Calculated properties

According to r2SCAN+SOC, Zn2Hg4Se5Te in P3m1 (+2% biaxial strain in the (10-10) plane) has an energy relative to the unstrained cell of 5.373 meV/atom and a mean in-plane stress, positive in tension of 1.538 GPa.